Simulation summary

| Formula | Case | Functional | d_min(Ru-Mo) at the Ru solute [Å] | Bader charge of the Ru solute [e] | V_Vor(Ru solute) [Å3] |
|---|---|---|---|---|---|
| Ru at the Σ17 (530)[001] STGB in bcc Mo | ground-state solute position, one solute per 0.87 nm² of boundary | r2SCAN | 2.46 | -0.90 | 15.8 |